DFT results

[vdW-DF2] C5 Si4 Sn1 (space group #160), neutral carbon self-interstitial (Cᵢ), 30 atoms per supercell, pure elements as reference (remark: doubtful: it includes the strain energy of another functional's geometry): ΔEf = 5.80 eV